Calculated properties

| Compound | Case | Theory | Remark | Binding energy against the free atom (positive if bound) [eV] |
|---|---|---|---|---|
| single Cu adatom on Si(100)-(2×1):F (1 F per Si dimer atom) | surface reaction allowed | HSE06+D3(BJ)//r2SCAN+rVV10 | the same calculation in r2SCAN+rVV10 missed its lab check; an atom lies within the surface; it reacts with the surface, and a lower structure may well be missing | 1.87 |